According to DFT-HSE06, Tl2TaBr4Cl2 in C2/m has a calculated smallest valence-to-conduction band separation at the same k-point of 1.56 eV.
At the DFT-HSE06 level, RbPbFeBr5 in C2/c shows a calculated smallest valence-to-conduction band separation at the same k-point of 3.50 eV and a calculated Eg (with SOC) of 3.21 eV.